Simulation summary

diamond-cubic Ge (Fd-3m, no. 227), complex formed by a Si substitutional and interstitial O (Si_Ge–O_i), experimental lattice parameters, charge state 0, Cs symmetry by PBEsol -> d(O–Si) at the defect (64-atom host supercell, 1 k-point) 1.625 Å
α-cristobalite SiO2 (101) with silanol number αOH = 4.9 nm⁻² (single silanols), surface O atom (bonded to Si, and to Sb of the adsorbate; 0.3 Å below the adsorbate-free surface's top heavy atom) beside the adsorbed product of the step O-SbCl2* + H2S → O-SbCl(SH)* + HCl (earlier: SbCl3 binds at O-H and loses Cl as HCl), surface coverage 0.61 nm⁻² by r2SCAN+rVV10 (remark: the product may have lower forms) -> O–Si bond length 1.61 Å, substrate–adsorbate bond distance d(O–Sb) 1.96 Å